Crystal; Space group; Case; experimental value; Functional; Remark; Result
GdCr2Ge2C; P4/mmm; -; -; DFT (r2SCAN); -; "shear modulus 85.8 GPa; Young's modulus 213 GPa"
MnZnGe; Cmcm; -; -; DFT (r2SCAN); -; magnetic moment 0.0 μB/atom
TaCu2; P6/mmm; -; -; derived from VASP (r2SCAN) and from the RPA on formation and cohesion (on r2SCAN's orbitals); -; disagreement between the RPA's formation energy and the functional's 0.011 eV per atom
RbCr3S5; C2/m; (31-2) slab; -; DFT (r2SCAN); -; surface energy 0.7 J/m2
La3Co2Ga3; C2/m; (20-1) surface, no spin; -; DFT-PBEsol; -; surface energy 1.1 J/m2
Ta2Si; I4/mcm; (101) slab; -; DFT (r2SCAN); -; surface energy 2.8 J/m2
V6AlGe; Pm-3; -; -; DFT (r2SCAN); -; "shear modulus 56 GPa; Young's modulus 153 GPa"
Ba4MgSi2N6; Fddd; -; -; DFT (r2SCAN); -; volume 18 Å³/atom
Mn3V2O8; Cmce; -; -; PBEsol+DMFT at 600 K; -; magnetic ions' share of the states at the poorer edge of the gap by DMFT, taken as 0 if there is no gap or a wide band sets it 1 %
BaSrMgTeO6; P4/nmm; -; -; hybrid DFT (HSE06); -; theoretical band gap 4.2 eV
Si3P4; I-42m; -; -; hybrid DFT (HSE06); -; theoretical band gap 1.1 eV
Sr6HfO8; Fm-3m; -; -; evGW0; -; theoretical band gap 6.1 eV
YMg4Pd15; P4/mmm; (113) slab; -; DFT (r2SCAN); -; work function 4.4 eV
Be2Ge2AsP3; C2; -; -; DFT (r2SCAN); -; formation energy -0.3 eV/atom
ordered Na0.75Li0.25S; P-6m2; -; -; AFQMC on cohesion (with the RPA's size correction); -; "cohesive energy by AFQMC 3.14 eV per atom; share of the cohesive energy that comes from correlation 38 %"
Ta3W13; Pm-3m; -; -; DFT (r2SCAN); -; bulk modulus 299 GPa
SnI2Br2; C2/c; (20-1) surface; -; r2SCAN+rVV10; -; surface energy 0.1 J/m2
LiCdFeF6; P-31c; -; -; hybrid DFT (HSE06); -; "theoretical least direct gap 5.25 eV; density 4.35 g/cm³; energy above competing phases -13 meV/atom"
LiCu2TaSe4; P-42m; -; -; r2SCAN+rVV10; -; magnetic moment 0.0 μB/atom
Cd3In2Se6; R3; -; -; DFT (r2SCAN); -; "density 5.32 g/cm³; energy above competing phases 20 meV/atom; cohesive energy 2.84 eV/atom"
CoGa2Al6; P-62m; -; -; DFT (r2SCAN); -; bulk modulus 86 GPa
YFe2Al; P63/mmc; -; -; DFT (r2SCAN); not an altermagnet; "spin polarisation of a current along its best direction 0.00 %; largest altermagnetic splitting 0.00 eV; mean altermagnetic splitting 0.000 eV"
Cu3Se2; P-421m; -; formation enthalpy -96.8 kJ/mol (298 K); DFT-PBEsol; -; formation energy -0.1 eV/atom
Ta4Ni2C; Fd-3m; (111) slab, spin polarization neglected; -; DFT (r2SCAN); -; surface energy 2.9 J/m2